Computed values

| Compound | Space group | Case | Functional | Remark | Result |
|---|---|---|---|---|---|
| cubic GaAs (gallium(III) arsenide) | F$\bar{4}$3m | substitutional Te on the As site at the As-core 90° Shockley partial, Burgers vector 1/6⟨112⟩, line along ⟨110⟩, glide plane (111), core structure: glide set, with the double-period reconstruction, one defect per 16.0 Å of line | DFT (r2SCAN) | - | nearest-neighbor distance of Te at the dislocation core, charge state -1 2.61 Å; net atomic charge of Te at the dislocation core from Löwdin population analysis, charge state -1 0.20 e; separation between the most favourable binding site and the centre of the dislocation core in charge state -1 2.6 Å; Voronoi excess volume, before segregation, of its most favourable core site at charge -1 5.5 % |
| amorphous Ga-Zn oxide (Ga:Zn = 1:5) | - | O atom (bonded to 1 Ga and 3 Zn; 2.81 Å from the defect) at interstitial H (charge -1; as H on metal; nearest metals Zn at 1.6 Å, Zn at 1.8 Å, Zn at 2.6 Å, Ga at 2.9 Å and Zn at 3.2 Å) | DFT (r2SCAN) | not checked against measurements; a learned potential made the glass; usually not the lowest form at this charge; without the cell's charged background, about 0.2 eV higher per unit of positive charge; with the core hole its sign may differ | initial-state O 1s binding energy relative to the average for oxygen in the defect-free film 0.17 eV; O 1s BE shift (initial state only, same atom, defective minus pristine) -0.37 eV |